{"formula": "rhombohedral BaCaF2Cl2", "sg": "#160", "xc": "GGA-PBEsol", "electron effective mass [m_e]": 0.48}
{"formula": "ScIn2AlN4", "sg": "P4mm", "case": "+2.4% uniaxial strain along [110], other dimensions held", "xc": "GGA-PBE", "electron effective mass [m_e]": 0.11}
{"formula": "monoclinic W4S7Se", "sg": "#6", "case": "-0.5% [010] uniaxial strain", "xc": "rev-vdW-DF2", "remark": "doubtful", "electron effective mass [m_e]": 0.59}
{"formula": "orthorhombic Ga3AlB2N6", "sg": "#38", "case": "under an applied pressure of 0.5 GPa", "xc": "vdW-DF-cx", "electron effective mass [m_e]": 0.32}
{"formula": "monoclinic Ge4SSe3", "sg": "#6", "case": "(001) in-plane biaxial strain of -1%", "xc": "GLLB-SC", "electron effective mass [m_e]": 0.25}
{"formula": "orthorhombic Na2LiS3", "sg": "#38", "case": "(001) in-plane biaxial strain of -1%", "xc": "GGA-PBE", "electron effective mass [m_e]": 0.33}
{"formula": "monoclinic Ga5AlAs6", "sg": "#8", "xc": "GGA-PBE", "electron effective mass [m_e]": 0.02}
{"formula": "cubic CsSrF3", "sg": "#221", "xc": "r²SCAN+D3(BJ)", "electron effective mass [m_e]": 0.46}
{"formula": "tetragonal RbN3", "sg": "#123", "xc": "LDA", "electron effective mass [m_e]": 0.60}
{"formula": "tetragonal Hg2BrI", "sg": "#107", "xc": "GGA-PBEsol", "electron effective mass [m_e]": 0.23}
{"formula": "rhombohedral Zn3GaAlO6", "sg": "#160", "case": "+3% axial strain along [0001] at fixed cross-section", "xc": "GGA-PBEsol", "electron effective mass [m_e]": 0.21}
{"formula": "monoclinic GeSSe", "sg": "#7", "xc": "LDA", "electron effective mass [m_e]": 0.67}
{"formula": "trigonal InAl2Sb3", "sg": "#156", "xc": "r²SCAN", "remark": "doubtful", "electron effective mass [m_e]": 0.08}
{"formula": "monoclinic SiGe", "sg": "#8", "xc": "LDA", "remark": "doubtful", "electron effective mass [m_e]": 0.26}
{"formula": "trigonal PbSi5C6", "sg": "#156", "xc": "GFN1-xTB (tight binding)", "electron effective mass [m_e]": 0.75}
{"formula": "rhombohedral WMoS4", "sg": "#160", "case": "(0001) in-plane biaxial strain of -2.4%", "xc": "PBE+D3(BJ)", "electron effective mass [m_e]": 0.51}
{"formula": "orthorhombic BiSbO4", "sg": "#65", "xc": "mBJ", "remark": "doubtful", "electron effective mass [m_e]": 0.39}
{"formula": "PbTaAsO6", "sg": "P312", "xc": "GGA-PBE", "electron effective mass [m_e]": 0.52}
{"formula": "monoclinic Ga5P2AsSb2", "sg": "#8", "case": "-4.5% axial strain along [001] at fixed cross-section", "xc": "GGA-PBEsol", "remark": "doubtful: the gap is so narrow that the bands may be inverted", "electron effective mass [m_e]": 0.16}
{"formula": "tetragonal SnCdO2", "sg": "#99", "xc": "GGA-PBE", "electron effective mass [m_e]": 0.37}
{"formula": "rhombohedral MgCdS2", "sg": "#160", "case": "(0001) in-plane biaxial strain of +2%", "xc": "RPBE", "electron effective mass [m_e]": 0.19}
{"formula": "cubic Mg4SnSiO8", "sg": "#216", "case": "(001) in-plane biaxial strain of -1.6%", "xc": "GGA-PBEsol", "electron effective mass [m_e]": 0.33}
{"formula": "cubic InAlAs2", "sg": "#216", "case": "using the InAlP2 cell parameters", "xc": "GGA-PBEsol", "electron effective mass [m_e]": 0.24}
{"formula": "monoclinic Sc2GaAlO6", "sg": "#8", "xc": "r²SCAN", "electron effective mass [m_e]": 0.67}
{"formula": "orthorhombic SnSi2O6", "sg": "#21", "xc": "GGA-PBE", "electron effective mass [m_e]": 0.63}
{"formula": "Sr2ZrSnO6", "sg": "I4/m", "xc": "GGA-PBE", "electron effective mass [m_e]": 0.50}
{"formula": "orthorhombic SnF2Br2", "sg": "#65", "case": "(010) in-plane biaxial strain of +2.4%", "xc": "GLLB-SC", "electron effective mass [m_e]": 0.48}
{"formula": "monoclinic Ga2PAs", "sg": "#6", "case": "+2.4% equibiaxial strain in (010), other strain components zero", "xc": "LDA", "electron effective mass [m_e]": 0.05}
{"formula": "monoclinic WMoO6", "sg": "#4", "xc": "GGA-PBEsol", "remark": "doubtful: this method may have relaxed the cell to another structure than the given one", "electron effective mass [m_e]": 0.47}
{"formula": "rhombohedral MgCdSn2O6", "sg": "#146", "case": "(0001) in-plane biaxial strain of -1%", "xc": "GGA-PBEsol", "electron effective mass [m_e]": 0.23}
{"formula": "cubic pyrochlore Ca2Ta2O7", "xc": "GGA-PBE", "electron effective mass [m_e]": 0.72}
{"formula": "tetragonal WO3", "sg": "#129", "case": "(100) in-plane biaxial strain of -0.5%", "xc": "PBE+SOC", "electron effective mass [m_e]": 0.24, "measured": "unstrained WO3 (P21/c): electron mass 0.9 m_e (298 K, approximate value)"}